DFT results

With PBEsol, we obtain for Bi3InSeTe5 (No. 8) (remark: doubtful: the gap is so narrow that the bands may be inverted) an effective mass of electrons of 0.15 m₀.
Calculations on SnSi2O6 (C222) with SCAN yield an effective mass of electrons of 0.62 m₀.
Calculations on ScCu2GaO4 (C2/m) with LDA yield an effective mass of electrons of 0.49 m₀.
Calculations on Ba2LaNbO6 (C2/m) (-0.75% biaxial strain in the (010) plane) with r2SCAN yield an effective mass of electrons of 0.81 m₀.
With PBEsol, we obtain for a sheet of TeI an effective mass of electrons of 0.20 m₀.
With PBE+D3(BJ), we obtain for ordered In0.25Ga0.75S (No. 156) an effective mass of electrons of 0.18 m₀.
With LDA, we obtain for ordered MoSe1.5Te0.5 (No. 164) (remark: doubtful: the gap is so narrow that the bands may be inverted) an effective mass of electrons of 0.62 m₀.
Calculations on MgO3Zr (No. 8) ((001) in-plane biaxial strain of -2.4%) with GLLB-SC (remark: doubtful) yield an effective mass of electrons of 1.67 m₀.
With PBE, we obtain for Al2Mg3O6 (No. 160) an effective mass of electrons of 0.35 m₀.
With GFN1-xTB (tight binding), we obtain for B6N5P (No. 155) (at p = 2 GPa) an effective mass of electrons of 1.20 m₀.
Calculations on glaserite-type K1.5Na0.5CrO4 (+3% strain along [0001], no Poisson relaxation) with LDA (remark: doubtful) yield an effective mass of electrons of 4.85 m₀.
Calculations on ordered Sn0.2Si0.8C (No. 8) (ε_[010] = -0.5%, uniaxial) with PBEsol yield an effective mass of electrons of 0.29 m₀.
Calculations on ordered Sc0.6In0.4N (No. 139) with LDA yield an effective mass of electrons of 0.29 m₀.
Calculations on LaLuAl2O6 (P4/mmm) with PBE yield an effective mass of electrons of 0.53 m₀.
Calculations on zinc-blende InP (F-43m) (+2% biaxial strain in the (001) plane) with PBE (remark: doubtful: the gap is so narrow that the bands may be inverted) yield an effective mass of electrons of 0.03 m₀. In experiments on unstrained InP (F-43m), the electron mass is 0.078 m_e (Γ valley).
With r2SCAN+D3(BJ), we obtain for AuBiCl4 (No. 65) an effective mass of electrons of 0.45 m₀.
With PBE, we obtain for Li8O3S (No. 111) an effective mass of electrons of 0.47 m₀.
With r2SCAN, we obtain for CdO3Sn (No. 155) an effective mass of electrons of 0.17 m₀.
Calculations on NaSeTeY (No. 160) with PBE yield an effective mass of electrons of 0.51 m₀.
With GLLB-SC, we obtain for ordered Sn0.2Si0.8 (No. 8) (+1% biaxial (010) strain at constant perpendicular cell length) an effective mass of electrons of 0.26 m₀.
With r2SCAN, we obtain for Ba2O9SrZr3 (No. 123) an effective mass of electrons of 0.52 m₀.
With LDA, we obtain for CsNaMgSe2 (P-4m2) an effective mass of electrons of 0.22 m₀.
Calculations on GaS2Tl (No. 156) with r2SCAN+D3(BJ) yield an effective mass of electrons of 0.14 m₀.
Calculations on GaIn2O6Sc (No. 146) (ε_[1-100] = +1%, uniaxial) with PBE yield an effective mass of electrons of 0.28 m₀.
With LDA, we obtain for B4N3P (No. 166) an effective mass of electrons of 0.67 m₀.
Calculations on O7Sc3Ta (No. 20) ((001) in-plane biaxial strain of +2%) with revTPSS yield an effective mass of electrons of 1.64 m₀.
Calculations on LiBS2 (I-42d) with PBEsol yield an effective mass of electrons of 0.42 m₀.
With PW91, we obtain for O6SnSr2Ti (No. 25) (at p = 2.5 GPa) an effective mass of electrons of 0.97 m₀.
With r2SCAN, we obtain for Al2GeO7Si (No. 8) an effective mass of electrons of 0.45 m₀.
Calculations on Pb2SeSnTe2 (No. 164) with LDA yield an effective mass of electrons of 0.12 m₀.
Calculations on Ba3Ga3O14Si2V (No. 150) with PBE (remark: doubtful) yield an effective mass of electrons of 1.66 m₀.
With r2SCAN+D3(BJ), we obtain for Cl4Hf (No. 13) an effective mass of electrons of 2.62 m₀.